Simulation summary

Within ωB97M-V/SMD//B3LYP-D4, the first intermediate in the aqueous cleavage of the Si-Ge bond of Si(OH)F2-GeH3 (a cluster model of SiGe) by water (3 further explicit waters, in pure water, associative path; at this point: adduct) is found to have a WBI of the Si–Ge bond to the leaving group of 0.87, an IAO charge on the central Si atom of 1.62 e and an IAO charge on the leaving Ge of 0.12 e. the intermediate in the aqueous oxidation of the Si-Ge bond of SiH(OH)2-GeH3 (a cluster model of SiGe) by ClO⁻ (3 further explicit waters, etchant at 1 mol/L, multistep oxidation; at this point: adduct) was studied in ωB97M-V/SMD//B3LYP-D4, where its WBI of the Si–Ge bond to the leaving group equals 0.82, its IAO charge on the central Si atom equals 1.29 e and its IAO charge on the leaving Ge equals 0.09 e. the first intermediate in the aqueous oxidation of the Si-Ge bond of SiH(OH)2-GeH3 (a cluster model of SiGe) by H2O2 with F⁻ (3 further explicit waters, etchant at 1 mol/L, its parts already together, multistep oxidation; at this point: adduct) was studied in ωB97M-V/SMD//B3LYP-D4, where its WBI of the Si–Ge bond to the leaving group equals 0.87, its IAO charge on the central Si atom equals 1.32 e, its IAO charge on the leaving Ge equals 0.09 e and its Wiberg bond index (WBI) for the new Si-F bond equals 0.42. Within ωB97M-V/SMD//B3LYP-D4, the second transition state in the aqueous cleavage of the Si-Ge bond of Si(GeH3)2(OH)-GeH3 (a cluster model of SiGe) by OH⁻ with N(CH3)4⁺ (3 further explicit waters, etchant at 1 mol/L, its parts already together, associative path; at this point: Si-Ge breaks) (remark: the vibrations don't confirm a saddle) is found to have a WBI of the Si–Ge bond to the leaving group of 0.38, an IAO charge on the central Si atom of 0.99 e and an IAO charge on the leaving Ge of -0.25 e. Within ωB97M-V/SMD//B3LYP-D4, the first transition state in aqueous cleavage of the Si-Ge bond of SiH3-GeH3 (cluster model of SiGe) by HF2⁻ with NH4⁺ (3 further explicit waters, etchant at 1 mol/L, its parts already together, associative path; at this point: Si-F forms and 2 H transfers) is found to have a WBI of the Si–Ge bond to the leaving group of 0.88, an IAO charge on the central Si atom of 0.60 e, an IAO charge on the leaving Ge of 0.10 e and a Wiberg bond index of the forming Si–F bond of 0.18. the first transition state in aqueous cleavage of the Si-Ge bond of SiH(GeH3)(OH)-GeH3 (cluster model of SiGe) by OH⁻ with N(CH3)4⁺ (3 further explicit waters, etchant at 1 mol/L, its parts already together, associative path; at this point: Si-O forms) was studied in ωB97M-V/SMD//B3LYP-D4, where its WBI of the Si–Ge bond to the leaving group equals 0.94, its IAO charge on the central Si atom equals 0.81 e, its IAO charge on the leaving Ge equals 0.17 e and its Wiberg bond index of the forming Si–O bond equals 0.10.